Computed values

r2SCAN+rVV10 gives Ba1 Bi2 Cd1 (I4/mmm, tetragonal) a shear modulus of 23 GPa and a Young's modulus of 57 GPa.
HSE06 predicts that Cs1 K2 Sn1 Te3 (P21/c, monoclinic) has a calculated least direct gap of 1.87 eV.
r²SCAN predicts that Ti3NbMn3 (P-6m2) has a magnetic moment of 0.21 μB/atom.
HSE06 predicts that Ge3P4 (P-43m) (temperature: 800, grain: 20) has a lattice thermal conductivity in its best direction at 800 K by the Boltzmann equation in HSE06 of 8.58 W/(m K), a mean lattice thermal conductivity with one isotope of each element at 800 K by the Boltzmann equation in HSE06 of 9.07 W/(m K), a share of the heat-carrying phonons' scattering that is by four-phonon collisions at 800 K by the Boltzmann equation in HSE06 of 17.6 %, a free path beyond which half of the heat is carried at 800 K by the Boltzmann equation in HSE06 of 31.3 nm, a lattice thermal conductivity along a at 800 K by the Boltzmann equation in HSE06 of 8.58 W/(m K) and a lattice thermal conductivity along b at 800 K by the Boltzmann equation in HSE06 of 8.58 W/(m K).